First-principles data

Compound & Symmetry & Case & Method & Density of states within about 0.2 eV of the Fermi level [states/eV per atom] \\
\hline
La5As4S & I4/mmm & (110) surface, 9.1 Å film & HSE06 & 0.237 \\